1. Cd2GeSe4 (space group I-4): DFT-PBEsol me* 0.10 m_0
2. monoclinic C9H6CrO3 (benchrotrene) (space group P2_1/m), at p = 2 GPa: rVV10 (remark: doubtful: the cell isn't fully relaxed) me* 2.30 m_0
3. trigonal Al6 As1 N1 P4 (space group P3m1): BEEF-vdW me* 0.23 m_0
4. MgMnSe2 (space group P-4m2), -1% biaxial strain in the (001) plane: TASK me* 1.66 m_0
5. tetragonal Ge1 Li2 Pb1 Se4 (space group I-42m): DFT-HSE06 me* 0.33 m_0
6. C3BrN (space group P21/m), at 4 GPa: r²SCAN+D3(BJ) me* 0.77 m_0
7. Cu2ZnSiS4 (space group Pc), -1.5% uniaxial strain along [100]: DFT-PBEsol me* 0.21 m_0
8. monoclinic Li6 N8 Nb1 Sr4 Ta1 (space group C2): rMGGAC me* 0.98 m_0
9. Cs2PbF2Cl4 (space group I4/mmm): DFT-PBEsol me* 0.66 m_0
10. orthorhombic Ba4 S1 Se4 Sr1 (space group Immm): DFT-PBEsol (remark: doubtful) me* 0.39 m_0
11. rhombohedral Ca3 Cd1 O4 (space group R-3m): DFT-r2SCAN me* 0.57 m_0
12. KNaTl2Cl8 (space group I-4), -2% uniaxial strain along [100]: DFT-PBEsol me* 0.52 m_0
13. orthorhombic Ag1 Cd1 S4 Tl1 Zn1 (space group Ama2): DFT-r2SCAN me* 0.11 m_0
14. trigonal Cd2 Mg6 S5 Te3 (space group P3m1), +1% (0001) biaxial strain: DFT-HSE06 me* 0.27 m_0
15. K2CdSnI6 (space group R3): optB88-vdW me* 0.37 m_0
16. CdI2-type nickel(IV) oxide, +3% [0001] uniaxial strain: LAK me* 0.91 m_0